- gas-phase dissociation SiMe(NMe2)3 → Si(NMe2)3 + CH3: ωB97M-V//ωB97X-D3(BJ) (remark: not checked against measurements) D_0 4.04 eV
- isolated F⁰–Al⁰ atom pair, lowest electronic state found, the interaction energy over the bare nuclei's repulsion: scalar-relativistic r2SCAN (remark: not checked against measurements) ratio of the interatomic potential to the unscreened nuclear Coulomb repulsion at 1.4 Å -0.00450
- intermediate in the aqueous cleavage of the Sn-O bond of Sn(OH)3-OGa(OH)2(H2O) (a cluster model of an oxide of In, Ga, Zn or Sn, such as IGZO or ITO) by F⁻, 3 further explicit waters, etchant at 1 mol/L, a path on which the metal first binds the new group; at this point: with the bond whole and a new group other than water on the metal: B3LYP-D4/C-PCM Sn-O bond distance (bond to the leaving group) 2.150 Å, tin–fluorine distance in the new bond 2.030 Å, angle between the newly formed bond and the leaving-group bond 171 degrees
- α-AlF3(01-12) with an added AlF3 monomer, ligand transfer F* + NbCl5 → Cl* + NbFCl4, which hands Cl to the added Al atom (originally bonded to 5 F), 1.92 nm² cell: RPBE//r2SCAN+rVV10 (remark: r2SCAN+rVV10 missed its lab check on barriers; a higher saddle may lie on the way; a lower path may exist; the barrier may be largely the molecule's release from another site) Ea from the adsorbed state 0.76 eV, energy of the TS referenced to the separated reactants 0.53 eV, reverse barrier from the adsorbed products 0.73 eV, overall activation barrier including product desorption (maximum energy increase from any state to a subsequent one) 0.76 eV
- gas-phase dissociative electron attachment e⁻ + n-C3F7 → C2F5⁻ + CF2, parent molecule: heptafluoropropyl radical: ωB97M-V//ωB97X-D3(BJ) (remark: not checked against measurements) thermochemical onset at 0 K 0.28 eV
- clean tungsten (110) surface, bis(tert-butylimido)bis(dimethylamido)molybdenum adsorbed on a full inhibitor layer of butylphosphonic acid (bound by BuPO3H2 → PC4H10O3* + ½ H2; 5.4 per nm²), less one molecule per cell,, 1.48 nm² cell: r2SCAN+rVV10 (remark: not checked against measurements; the reference layer relaxed to a lower form) adsorption energy of the intact molecule, negative when bound -0.69 eV
- gaseous Cu(allyl), name: (allyl)copper: binary-encounter-Bethe (BEB) theory on Hartree-Fock orbitals with an ωB97M-V threshold (remark: not checked against measurements; Hartree-Fock's electronic state may differ from DFT's) maximum of the total ionization cross section σ_ion(E) for electron collisions 10.6 Å², electron impact energy at maximum σ_ion 84 eV
- LaF3(0001), reaction LaBr2* + F* + HBr(g) → LaBr3* + HF(g) at a top La atom (originally bonded to 9 F), 1.33 nm² cell: r2SCAN+rVV10 (remark: not checked against measurements) ΔE_uptake of the ligand -0.18 eV